{"compound": "bare Ag(111)", "system": "ordered monolayer of the thiol C8H18S (R-SH → RS* + ½ H2, R = octyl)", "method": "BEEF-vdW on rev-vdW-DF2 geometries", "remark": "not checked against measurements; without the metal adatoms that real thiolates bind; a small difference, which magnifies errors", "reaction energy ΔEr per molecule inserted into the monolayer (from 3.97 to 4.63 molecules/nm², negative if downhill) [eV]": -1.4, "reaction energy ΔEr per molecule inserted into the monolayer (from 4.63 to 5.56 molecules/nm², negative if downhill) [eV]": -0.4}
{"compound": "Zn solute at the Σ9 (221)[1-10] STGB in bcc Mo", "system": "solute in place of Mo, solute density per area 1.12 nm⁻²", "method": "r2SCAN meta-GGA", "nearest-neighbour Zn–Mo spacing (minimum) [Å]": 2.44, "net Bader charge of the Zn solute atom [e]": -0.43, "change in grain boundary normal expansion with respect to the clean boundary [Å]": -0.03}
{"compound": "the reaction CH3CH* → CH3C* + H* on Ir(211)", "method": "rev-vdW-DF2", "remark": "this method missed its lab check", "barrier height from the adsorbed reactant to the transition state [eV]": 0.35}
{"compound": "amorphous In-Zn-O with In:Zn = 1:5", "system": "O atom (bonded to 1 In and 3 Zn at 1.97 to 2.11 Å), pristine structure from quench run 2", "method": "r2SCAN meta-GGA", "remark": "such values missed their lab check; a learned potential made the glass", "¹⁷O quadrupolar coupling constant C_Q [MHz]": 2.01, "quadrupolar asymmetry parameter ηQ": 0.19}
{"compound": "hydroxylated monoclinic HfO2(-111) with terminal and bridging OH densities of 2.3 and 2.3 nm⁻² respectively", "system": "band of the bend of OH bonded to two Hf (the 2nd highest in wavenumber of 5 such; 2 modes per cell) at the reacting site after the step O-H* + HfI4 → O-HfI3* + HI, cell area 1.3 nm²", "method": "rev-vdW-DF2", "remark": "not checked against measurements; the product may have lower forms", "absolute IR intensity A per cell (E-field perpendicular to the surface) [km/mol]": 36}
{"compound": "oxygen vacancy near the a-Al2O3/a-SiO2 interface", "system": "distance to interface 1 = 5.2 Å, in a-Al2O3, Al coordination number 4", "method": "HSE06 hybrid DFT", "remark": "one site in one model; this method missed its lab check", "isotropic 27Al hyperfine splitting constant of the atom bearing the most spin density, in the +1 charge state [MHz]": 299.7}
{"compound": "H-precovered Si(001)-(2×1), reaction site excepted, with one P atom in the subsurface directly under the site", "system": "reaction Ge2H6(g) → GeH3* + GeH3* (dissociative adsorption) at the two atoms of one dimer (bare Si and bare Si), 2.36 nm² surface cell", "method": "transition-state theory on HSE06-D3(BJ)//r2SCAN+rVV10", "remark": "r2SCAN+rVV10 missed its lab check on barriers; a lower path may exist", "log10 of the rate in s⁻¹ per unoccupied site for gas-phase reactant at 1 Torr crossing the barrier at 400 °C": 1.4, "log10 of the rate in s⁻¹ per unoccupied site for gas-phase reactant at 1 Torr crossing the barrier at 600 °C": 1.6, "log10 of the rate in s⁻¹ per unoccupied site for gas-phase reactant at 1 Torr crossing the barrier at 800 °C": 1.8, "log10 of the rate in s⁻¹ per unoccupied site for gas-phase reactant at 1 Torr crossing the barrier at 1000 °C": 2.0, "log k (base 10, s⁻¹) referenced to the adsorbed state, T = 400 °C": 7.7, "log k (base 10, s⁻¹) referenced to the adsorbed state, T = 600 °C": 8.9}
{"compound": "cubic Rh", "space_group": "Fm-3m, cubic", "system": "point defect I_i, in 1 bar HI + 1 bar H2, provided no compound precipitates", "method": "r2SCAN meta-GGA", "remark": "not checked against measurements; the small cell strains the interstitial, raising its energy", "log₁₀ ceq (dissolved I atoms per host atom, T = 100 °C)": -120.0, "log₁₀ ceq (dissolved I atoms per host atom, T = 400 °C)": -68.7, "log₁₀ ceq (dissolved I atoms per host atom, T = 800 °C)": -44.8}
{"compound": "h-BN", "system": "point defect O_i", "method": "G₀W₀@r2SCAN + r2SCAN+rVV10 relaxation energies", "remark": "a lower state may be missing; the host's gap may be too narrow; not converged with the cell's size; not checked against measurements", "(0/-) level relative to the valence band maximum [eV]": 2.92, "(-/2-) level relative to the valence band maximum [eV]": 2.93}
{"compound": "hexagonal Ti", "space_group": "P63/mmc, hexagonal", "system": "C atoms randomly occupying interstitial sites, c = 6.2/100 per lattice site", "method": "DFT (PBEsol)", "Fermi-level DOS per atom [states/(eV atom)]": 0.83}
{"compound": "pristine copper (111) substrate", "system": "F atom (bonded to Al) of intact adsorbed AlF3, coverage = 1.14/nm2", "method": "r2SCAN+rVV10", "F-Al bond distance [Å]": 1.65, "height above the topmost non-hydrogen atom of the adsorbate-free surface [Å]": 3.2}
{"compound": "peroxide state of self-trapped holes (charge +2) in amorphous Ga-Zn oxide with cation ratio Ga:Zn = 2:1", "system": "localized within a few Å of an O site at the valence band maximum, originally coordinated by one Ga (1.86 Å) and two Zn (1.88, 2.00 Å)", "method": "HSE06 (relaxed in HSE06)", "remark": "a learned potential made the glass; not checked against measurements, and a related check on crystals missed; one site in one model; includes a lasting rearrangement of the glass", "(2+/0) level's depth below the conduction band minimum [eV]": 2.40, "(2+/0) level relative to the valence band maximum [eV]": 0.43}
{"compound": "amorphous HfO2/amorphous InGaZnO4 heterostructure", "system": "O atom (bonded to 1 Ga at 1.97 Å and 2 In at 2.12 to 2.17 Å; 2.0 Å into the amorphous InGaZnO4 from the interface) in a stack", "method": "HSE06 ΔSCF", "remark": "atoms' shifts narrowly missed their lab check; one small model of the interface", "O 1s binding energy shift relative to the average inside the amorphous InGaZnO4 [eV]": -0.08}
{"compound": "amorphous InGaZnO_x (In/Ga/Zn molar ratio 1/3/2)", "system": "O atom (bonded to 1 In, 1 Ga and 1 Zn at 1.87 to 2.05 Å), pristine structure from quench run 7", "method": "HSE06 on r2SCAN geometries", "remark": "such values missed their lab check; a learned potential made the glass", "¹⁷O quadrupolar coupling constant C_Q [MHz]": 3.73}
{"compound": "Zr2TlC MAX phase", "system": "DFT-r2SCAN optimised crystal structure", "method": "DFT (PBEsol)", "ρ₀λ product along a (constant mean free path approximation) [×10⁻¹⁶ Ω m²]": 16.0, "product of bulk resistivity and electron mean free path for current along c, with constant mean free path [×10⁻¹⁶ Ω m²]": 73.4, "ratio λ/⟨σ⟩ of mean free path to direction-averaged conductivity (constant λ) [×10⁻¹⁶ Ω m²]": 21.7}
{"compound": "gaseous NiCp", "system": "name: (cyclopentadienyl)nickel", "method": "binary-encounter-Bethe (BEB) theory on Hartree-Fock orbitals with an ωB97M-V threshold", "remark": "not checked against measurements; Hartree-Fock's electronic state may differ from DFT's", "electron-impact TICS at 50 eV [Å²]": 13.2, "electron-impact TICS at 70 eV [Å²]": 14.2, "electron-impact TICS at 100 eV [Å²]": 14.1, "electron-impact TICS at 200 eV [Å²]": 11.8, "electron-impact TICS at 500 eV [Å²]": 7.42, "electron-impact TICS at 1000 eV [Å²]": 4.65}